Computed values

Task: estimate the r2SCAN meta-GGA result for YAuGe in P-62m, No. 189.
Answer: reflectance (λ = 450 nm) 54 %, reflectance (λ = 550 nm) 48 %, reflectance (λ = 633 nm) 50 % and reflectance (λ = 650 nm) 50 %

Q: What does r2SCAN meta-GGA give for V3C in Cmcm, No. 63?
A: The absorptive part of the interband relative permittivity at 0.5 eV is 46, the absorptive part of the interband relative permittivity at 0.75 eV is 44, the absorptive part of the interband relative permittivity at 1 eV is 43, the absorptive part of the interband relative permittivity at 1.25 eV is 37, the absorptive part of the interband relative permittivity at 1.5 eV is 32 and the absorptive part of the interband relative permittivity at 2 eV is 26.

Q: What does r2SCAN meta-GGA give for Ca3Pd2Ag2 in Cmmm, No. 65?
A: The absorptive part of the interband relative permittivity at 0.5 eV is 39, the absorptive part of the interband relative permittivity at 0.75 eV is 17, the absorptive part of the interband relative permittivity at 1 eV is 12, the absorptive part of the interband relative permittivity at 1.25 eV is 10, the absorptive part of the interband relative permittivity at 1.5 eV is 11 and the absorptive part of the interband relative permittivity at 2 eV is 8.9.

Task: estimate the r2SCAN meta-GGA result for Ta3RuB7 in Cmcm, No. 63.
Answer: average Bader volume of Ta 11.9 Å³, average Bader volume of Ru 12.2 Å³ and average Bader volume of B 7.9 Å³